- Al2CS [R3m, no. 160], (11-20) surface plane, 5.2-Å-thick slab: r²SCAN IP 4.53 eV
- VGe3 [Pm-3n, no. 223], vanadium-site Hf, 12.5% Hf substitution: GGA-PBEsol electronic density of states near the Fermi level (within about 0.4 eV) 0.687 states/eV per atom, spin polarization P close to the Fermi level -8.52 %, total magnetization of the cell 11.54 μB, max. atomic spin moment ms 1.421 μB
- cubic Laves phase Ni2Y, Ni-site Ag, substitution level 1/16: GGA-PBE substitutional energy 0.68 eV
- Zr2Hf2CN3 [P-3m1, no. 164], (11-20) surface plane, 7.9-Å-thick slab: MACE-MPA-0 (machine-learned potential) surface energy per unit area 2.45 J/m2